MgHgTe2 [I-42d, no. 122] was studied in rVV10 (remark: doubtful: it includes the strain energy of another functional's geometry), where its energy of formation equals -0.43 eV/atom.
Within DFT-PBEsol, YHfCu4 [P4/mmm, no. 123] is found to have an energy of formation of -0.14 eV/atom.
Within r2SCAN+rVV10, Cr12SnSi3 [Fm-3, no. 202] is found to have an energy of formation of -0.01 eV/atom.
K2AgAuS2 [C2/m, no. 12] was studied in TM (remark: doubtful: it includes the strain energy of another functional's geometry), where its energy of formation equals -0.68 eV/atom.
Within MACE-MPA-0 (machine-learned potential), IrPtCo6Si4 [Pm, no. 6] is found to have an energy of formation of -0.46 eV/atom.
Within r2SCAN+rVV10, Fe2Nb2O7 [C2/m, no. 12] is found to have an energy of formation of -2.26 eV/atom.
CaIr2In7 [I4/mmm] was studied in DFT-PBEsol, where its energy of formation equals -0.25 eV/atom.
HfZrNbN2 [R3m, no. 160] was studied in r2SCAN+SOC, where its energy of formation equals -1.48 eV/atom.